| Compound | Symmetry | Method | Result |
|---|---|---|---|
| As2 Bi1 Eu1 Na3 Sr2 | Amm2 | r2SCAN+rVV10 | Na–As nearest-neighbor distance 2.99 angstrom; Na–Bi nearest-neighbor distance 3.07 angstrom; Eu–As nearest-neighbor distance 3.29 angstrom; Sr–As nearest-neighbor distance 3.32 angstrom |
| HfCoRh2 | P4/mmm | DFT-r2SCAN | number of 5d electrons per hafnium atom in filled states 3.0; normalized first moment of the occupied Hf 5d projected density of states about E<sub>F</sub> -3.03 eV; number of 3d electrons per cobalt atom in filled states 7.5; normalized first moment of the occupied Co 3d projected density of states about E<sub>F</sub> -2.64 eV; number of 4d electrons per rhodium atom in filled states 8.4; normalized first moment of the occupied Rh 4d projected density of states about E<sub>F</sub> -2.67 eV |
| NaNiF3 | Cmcm | r2SCAN+U | formation energy -2.60 eV atom⁻¹ |
| Sn1 Te2 | P2<sub>1</sub>/m | r2SCAN+rVV10 | density of electronic states at ε<sub>F</sub> 0.20 per eV per atom |
| Ag2 Au2 Ca7 | Imm2 | DFT-r2SCAN | partial DOS of Ca 3d states at E<sub>F</sub> per eV and Ca atom 0.54; partial DOS of Ag 4d states at E<sub>F</sub> per eV and Ag atom 0.026; partial DOS of Au 5d states at E<sub>F</sub> per eV and Au atom 0.033 |
| Ga1 Pt1 Ti1 | P6<sub>3</sub>/mmc | DFT-r2SCAN | imaginary dielectric function ε<sub>2</sub> (interband only) at 3 eV 12; imaginary dielectric function ε<sub>2</sub> (interband only) at 5 eV 9.2 |
| Sc3HfGeSi7 | Pmm2 | DFT-r2SCAN | mean Sc Bader volume 10.6 Å3; mean Hf Bader volume 13.7 Å3; mean Ge Bader volume 21.6 Å3; mean Si Bader volume 19.2 Å3 |
| Ge1 Nb2 O6 | R3 | r2SCAN shifted to the HSE06 gap | n<sub>o</sub>(589 nm) 2.31; index of refraction along c at a wavelength of 589 nm 2.38 |